DFT results

Calculations on Mn4RhSiB2 [I4/mcm] with r2SCAN yield a bulk modulus B_0 of 143 GPa.
With r2SCAN, we obtain for Sc2YNdO6 [Ibca, #73] an atomic volume of 13.9 Å³ per atom.
Calculations on Mn3V4LiK8H24(2 1 0) surface [Pm-3m, #221] with r2SCAN+rVV10 yield a surface energy γ of 0.69 J/m^2.
With r2SCAN, we obtain for CrRu4 [R-3m] a ρ of 11.23 g/cc, an energy relative to competing phases of 66 meV/atom, an atomisation energy per atom of 5.67 eV per atom and a density of states at the Fermi energy of 0.78 per eV per atom.